First-principles data

formula	space group	case	theory	remark	calculated energy gap [eV]
CoRhTi4	P4/mmm	(101) surface plane, 11.4 Å film	DFT-LDA	-	0.00
Sb2AsSe2	C2/m	sheet, 1 layer	r2SCAN+D3(BJ)	-	0.89
MoK2OF5	I4mm	-	RS-DDH	-	6.22
CoFe3Mn	Imm2	-	SCAN+rVV10	-	0.00
AgMgBa	P4/nmm	(100) surface plane, 7.0 Å film	HSE06 hybrid DFT	-	0.00
Ti3PN	Cmcm	(110) surface plane, 12.1 Å film	HSE06 hybrid DFT	-	0.00
K2Pb2Ge2O7	P-3	(10-10) surface, 15.0 Å film	HSE06 hybrid DFT	-	3.80
GaCoSc2	Fm-3m	-	HSE06 hybrid DFT	not the ground state	0.00